Crystal & Space group & System & Functional & Remark & Surface energy [J/m2] \\
\hline
HfSi$_{2}$Ta$_{3}$ & Fmm2 & (131)-oriented surface & r²SCAN & - & 2.56 \\
Co$_{2}$CuHfInSn$_{2}$Ta$_{2}$ & Imm2 & (110)-oriented surface, spin-paired calculation & r²SCAN & - & 2.16 \\
tetragonal CaMgAlPN$_4$ & I$\bar{4}$ & (102) surface plane & r²SCAN & - & 2.05 \\
CoFe$_{2}$Sn & Cmcm & (100)-oriented surface & r²SCAN & - & 1.35 \\
Cs2GaAlTe4 & C2 & (110) surface & r²SCAN & - & 0.10 \\
AgCd$_{2}$InSe$_{4}$ & I-42m & (102)-oriented surface & r²SCAN & - & 0.38 \\
ReO3-type AlF$_{3}$ & - & (100)-oriented surface & r²SCAN & may be polar & 2.87 \\
FeNaPt$_{2}$ & Pnma & (001)-oriented surface & r²SCAN & - & 1.05 \\
La$_{2}$Mg$_{2}$O$_{12}$SbSr$_{2}$Ta & P1 & (1-10)-oriented surface & r²SCAN & - & 1.42 \\
Ge$_{4}$Sc$_{2}$Ti$_{3}$ & Pnma & (001)-oriented surface & r²SCAN & - & 1.70 \\
BiLuPt$_{3}$Sn$_{2}$Zr$_{2}$ & Imm2 & (130)-oriented surface & r²SCAN & - & 1.62 \\
BePdSe$_{2}$ & P4$_{2}$/mmc & (102)-oriented surface & r²SCAN & - & 0.70 \\